Simulation summary

- tetragonal HfO2 in P42/nmc, tetragonal, (001) in-plane biaxial strain of -3%: PBEsol (remark: doubtful) strain energy per atom 40.21 meV atom⁻¹
- trigonal ordered CuAl0.5Ga0.5O2 in P-3m1, trigonal, (0001) in-plane biaxial strain of -3%: MACE-MPA-0 (machine-learned potential) strain energy per atom 18.12 meV atom⁻¹, average in-plane stress (σxx + σyy)/2 (tensile > 0) -9.650 GPa
- monoclinic ordered Ga0.5Al0.5Sb in Cm, monoclinic, [010] axis strained uniaxially by -1.5%: r2SCAN strain energy per atom 1.886 meV atom⁻¹, σ_uniaxial (tensile > 0) -1.360 GPa
- rhombohedral Li2TiWO6 in R3, rhombohedral, [0001] axis strained uniaxially by +1.2%: MACE-MPA-0 (machine-learned potential) strain energy per atom 0.801 meV atom⁻¹, σ_uniaxial (tensile > 0) 2.039 GPa